Computed values

Within DD-PBE0 on HSE06 geometries, a C–O defect pair (C_Si–O_C) in beta-carborundum (3C polytype, charge +1, spin 1/2, about C3v symmetry, nucleus: Si with 4 C at 1.87 to 1.92 Å, 2.67 Å from the atom with the most spin, mean of 3 alike) (remark: the isotropic part lacks core polarization) is found to have an isotropic ²⁹Si hyperfine coupling a of -43.4 MHz and an axial ²⁹Si hyperfine coupling b (A∥ = a + 2b) of -3.10 MHz.